Calculated properties

At the HSE06 hybrid DFT level, the point defect N_i in monoclinic hafnium dioxide (net spin moment: 1 μB for charge 0, 0 μB for charge -1) (remark: the host also self-traps holes; such barriers missed their lab check, and real ones can be far lower) shows a classical hole capture barrier at charge -1 from the configuration coordinate diagram of 0.31 eV and a Marcus barrier for valence-band hole capture by the -1 charge state of 0.13 eV.